* TlNdS₂ in No. 166: r²SCAN+rVV10 formation enthalpy -1.68 eV atom⁻¹
* 6H-perovskite Ba₃CoSb₂O₉: r²SCAN+U formation enthalpy -2.36 eV atom⁻¹